DFT results

Within r²SCAN, Li$_2$RhF$_6$ [P4$_2$/mnm] (remark: In frozen waves, with the same functional and other k-points, the mode nearest to the one at 516i cm⁻¹ lies at 483i, so that frequency is doubtful; In frozen waves, with the same functional and other k-points, the mode nearest to the one at 470 cm⁻¹ lies at 429, so that frequency is doubtful) is found to have a relative change in cell parameter a (%) for a relative volume change of 1% of 0.34 and a Δc/c (%) per 1% ΔV/V of 0.32.

Ba$_4$Ti$_3$O$_{10}$ [Fmm2] was studied in r²SCAN, where its highest polar LO phonon frequency equals 675 cm⁻¹.

Sr$_3$Al$_3$Ge$_2$SbO$_{14}$ [P321] (T/K = 600) was studied in r²SCAN, where its wavenumber below which vibrational modes carry 50% of the heat current equals 62 cm⁻¹ and its wavenumber below which vibrational modes carry 90% of the heat current equals 355 cm⁻¹.

NiV2O6 [C2/c] was studied in r²SCAN+U, where its specific heat c$_v$ at 298 K equals 0.635 J g⁻¹ K⁻¹.

Electrons in YCu4In [F-43m] was studied in r²SCAN + spin-orbit coupling (remark: The undoped crystal's own electrons and holes change the coefficient by 10 μV/K or more up to 10²⁰ per cm³ at 300 K, up to 10²⁰ at 600 K and up to 10²⁰ at 900 K, and the second set's often at heavier doping and lower temperature too. Those values, of which some even have their sign reversed, hang on the overlap, and on giving electrons and holes the same relaxation time. r2SCAN can close a real gap. HSE06 gives these bands no gap), where its peak thermoelectric power factor per relaxation time at 300 K equals 8.7 ×10¹⁰ W/(m K² s), its peak thermoelectric power factor per relaxation time at 600 K equals 30 ×10¹⁰ W/(m K² s) and its peak thermoelectric power factor per relaxation time at 900 K equals 57 ×10¹⁰ W/(m K² s).

Within r²SCAN, alpha-LiSiON is found to have an average second-order on-site IFC of Li atoms of 74 N/m, an average second-order on-site IFC of Si atoms of 638 N/m, an average second-order on-site IFC of O atoms of 296 N/m and an average second-order on-site IFC of N atoms of 443 N/m.

Within r²SCAN, Ca2BiH [P4/nmm] (at 300 K) is found to have a cubic force at classical thermal amplitudes (% of harmonic) of 19, a percentage contribution of four-phonon processes to the scattering of heat-carrying phonons of 7 and a coherences' conductivity κ$_C$ as a percentage of total lattice thermal conductivity of 4.

Within r²SCAN, Na$_2$GeO$_3$ [Cmc2$_1$] (remark: signs depend on the cell's orientation) is found to have an ionic contribution to the clamped EO tensor element r$_{33}$ of -0.98 pm/V, an ionic contribution to the clamped EO tensor element r$_{13}$ of -0.22 pm/V, an ionic contribution to the clamped EO tensor element r$_{23}$ of -0.14 pm/V, an ionic contribution to the clamped EO tensor element r$_{51}$ of 0.02 pm/V and an ionic contribution to the clamped EO tensor element r$_{42}$ of 0.13 pm/V.